Calculated properties

m-ZrO2, complex of Si incorporated on the Zr sublattice and Ge incorporated on the Zr sublattice (Si_{Zr}–Ge_{Zr}), charge -1, spin 1/2, about C1 symmetry, nucleus: Zr with 7 O at 2.05 to 2.27 Å, 3.64 Å from the atom with the most spin by DD-PBE0 on HSE06 geometries (remark: this charge is never the stable one; the isotropic part is numerically unsure by about 3 MHz; the isotropic part lacks core polarization) -> ⁹¹Zr isotropic hyperfine coupling constant -5.12 MHz